Calculated properties

DD-r²SCAN predicts that C on O's site in HfZrO4 in Pc (on the O site with 2 Hf + 2 Zr neighbours at a mean 2.19 Å, net spin 1 μB at charge +5 and 0 μB at charge +4) (remark: it has rearranged away from the named sites; one charge is never the lowest (negative U); an unsure charge correction; a lower structure may be missing; such values missed their lab check) has a relaxation energy (charge +5, from the geometry of charge +4) of 1.60 eV, a Huang Rhys factor (charge +5, from the geometry of charge +4) of 34, an effective phonon energy (charge +5, along the +5/+4 configuration coordinate) of 43 meV, a relaxation energy (charge +4, from the geometry of charge +5) of 1.65 eV, a Huang Rhys factor (charge +4, from the geometry of charge +5) of 32 and an effective phonon energy (charge +4, along the +5/+4 configuration coordinate) of 48 meV.